Simulation summary

(101)-oriented CuAu-type NiPt surface, film thickness 17.4 Å; revPBE; net spin moment 0.56 Bohr magnetons per atom